Calculated properties

Pd on Nb's site in amorphous NbN, mean over sites by PBEsol on r2SCAN geometries (remark: not checked against measurements; a learned potential made the glass; only 1 site gave a value; sites were chosen for an easy hop of the host's atom) → Q − Q_self for the vacancy hop, with Nb as the self-diffusing atom (barrier difference less binding) 0.00 eV